Formula & Case & Functional & Remark & ¹⁷O quadrupolar coupling constant C_Q [MHz] \\
\hline
InGaZnO₄ with an amorphous structure & O atom (bonded to 4 Zn; 3.19 Å from the defect) at an O vacancy holding one H (charge -1; as H on metal; the missing O was bonded to 3 In and 1 Zn; nearest metals Zn at 1.5 Å, Zn at 1.7 Å, Zn at 1.8 Å, Zn at 2.4 Å and Zn at 3.2 Å) & HSE06 on r2SCAN geometries & such values missed their lab check; a learned potential made the glass; metals trap two of the electrons, and in HSE06 such forms are almost never as stable as charge +1; includes a lasting rearrangement of the glass & 0.95 \\